Simulation summary

When an O atom (of a hydroxyl; neighbours Zn at 2.06 Å (which has 5 O), Zn at 2.08 Å (4 O), Ga at 2.09 Å (5 O); H at 0.974 Å; 0.97 Å from the defect) at interstitial H (charge -1; as a hydroxyl; nearest metals Zn at 2.5 Å, Ga at 2.6 Å, Ga at 2.6 Å, Zn at 2.7 Å and Zn at 2.9 Å) in amorphous gallium zinc oxide with an atomic Ga:Zn ratio of 1:1 is calculated with r2SCAN ΔSCF (remark: a learned potential made the glass; metals trap two of the electrons; without the cell's charged background, about 0.2 eV higher per unit of positive charge), the O 1s core-level shift (CLS) from the mean O binding energy in the pristine film is 0.73 eV.
When an O atom (bonded to 4 In at 2.09 to 2.31 Å) in amorphous indium gallium oxide with an atomic In:Ga ratio of 3:1 (defect-free, quenched sample 8) is calculated with HSE06 on r2SCAN geometries (remark: such values missed their lab check; a learned potential made the glass), the ¹⁷O quadrupole coupling C_Q (eQV_zz/h) is 1.58 MHz.
When the surface step HCl_ads → Cl_ads + H_ads on CoSi2(111) (Si-terminated) with 5.4 N per nm² preadsorbed (1.12 nm² cell) is calculated with r2SCAN+rVV10//rev-vdW-DF2 (remark: not checked against measurements; the surface itself rearranges; the layer rearranges into a lower form than its reference; an adsorbed state may be short-lived; only a state on top of the layer, and a chemisorbed one may have been missed; may include a further rebuilding of the surface; the layer is metastable), the surface reaction energy ΔE, each adsorbate in its own cell is -1.23 eV.
When In migration by the interstitial mechanism in Ti5Si3 in P63/mcm is calculated with r2SCAN meta-GGA (remark: a structure wasn't relaxed in its final electronic state), the magnetic moment of the indium atom in the minimum-energy configuration is 0 μB, the relaxation volume in the lowest-energy state is 22.3 Å³, the d_min(In-Ti) in the lowest-energy configuration is 2.70 Å and the d_min(In-Si) in the lowest-energy configuration is 2.99 Å.
We ran r2SCAN ΔSCF on r2SCAN+rVV10 geometries on a Mo atom (in a molecule with no bond to the surface; bonded to 6 C) of intact adsorbed Mo(CO)6 on am-InGaZnO4 with a surface OH concentration of 6.9 per nm² (coverage 0.86 per nm²) (remark: not checked against measurements; one small patch, and a learned potential made the glass; the surface is metastable, as it has a lower form; less sure for a transition metal in a compound) and found that its Mo 3d5/2 chemical shift relative to Mo bonded to 6 C in gas-phase hexacarbonylmolybdenum(0) is -1.17 eV, its initial-state part of the Mo 3d5/2 shift (relative to Mo bonded to 6 C in gaseous hexacarbonylmolybdenum) is -0.33 eV and its final-state (screening) part of the Mo 3d5/2 shift (relative to Mo bonded to 6 C in gaseous hexacarbonylmolybdenum) is -0.84 eV.
We ran r2SCAN on HSE06 geometries on Hf on Si's site next to P on Si's site in alpha-quartz SiO2 in P3221 (charge 0, spin 1/2, about C1 symmetry, nucleus: Si with 4 O at 1.60 to 1.63 Å, 3.14 Å from the atom with the most spin) (remark: this charge is never the stable one) and found that its local spin population from Voronoi analysis is 0.009 electrons.
When Sb on La's site in hexagonal La2O3 in P-3m1 (net spin 0 μB at charge +2 and 1 μB at charge +1, in a metastable form at charge +1) is calculated with HISS (remark: one charge is never the lowest (negative U); one vibration describes it poorly; such values missed their lab check), the S_HR in charge state +2, from the geometry of charge state +1 is 65, the effective phonon energy ħΩ in charge state +2, along the +2/+1 configuration coordinate is 41 meV, the S_HR in charge state +1, from the geometry of charge state +2 is 68 and the effective phonon energy ħΩ in charge state +1, along the +2/+1 configuration coordinate is 23 meV.
We ran r2SCAN+rVV10 on the reaction Ca-O + NH3 → Ca-NH2 + H-O of one molecule with one Ca-O bond in glassy CaMgSi2O6 (mean over 3 typical bonds) (remark: barely checked against measurements; a learned potential made the glass; probably about 0.2 eV too low, to judge by coupled cluster on molecules; the search is unsure in glasses with a metal; many such bonds gave no path; at some sites the attacked bond doesn't fully break; at some sites it includes a lasting rearrangement of the glass; at some sites a higher saddle may lie on the way) and found that its relative TS energy ΔE_TS (w.r.t. the gas-phase reactant and guest-free glass) is 1.80 eV.
When a free-standing 0.79 nm diameter [110] nanowire of OsSi in Pm-3m (16 atoms per repeat, as Os8Si8) is calculated with r2SCAN meta-GGA, the proportion of bulk bonds up to 3.05 Å long missing from the unrelaxed as-cut structure is 34 % and the fraction of atoms with CN < CN_bulk in the ideal bulk-truncated structure is 88 %.
When a single Au adatom on monolayer 1T-HfSe2 is calculated with rev-vdW-DF2 (remark: the same calculation in r2SCAN+rVV10 missed its lab check on metal adatoms), the adsorption energy relative to the free atom (negative = bound) is -1.468 eV.
When the reaction SiH4(g) → SiH3* + H* (dissociative adsorption; SiH3 goes to the In atom and H to the N atom) at two top atoms that face each other across a trough (bare In and bare N) on InN(10-10) surface without adsorbates (1.61 nm² cell) is calculated with rev-vdW-DF2//r2SCAN+rVV10 (remark: r2SCAN+rVV10 missed its lab check on barriers; a lower path may exist), the E_a from the adsorbed state is 0.46 eV, the TS energy vs. separated reactants is 0.08 eV and the overall energy barrier (largest rise from any state to a later one) is 0.46 eV.
When Ia-3 In2O3 with 9.5×10²⁰ Mo atoms/cm³ occupying 3.12% of the In positions (periodic array of neutral dopants, site beside 6 O, at the undoped r2SCAN lattice, site symmetry -3, no spin-orbit coupling) is calculated with TASK on r2SCAN geometries (remark: not checked against measurements; another form is close in energy, and other methods may prefer it), the cell volume times rms matrix element of the dopant potential between conduction states separated by 0.62 Å⁻¹ and lying 1.21 eV from the band edge is 65 eV Å³.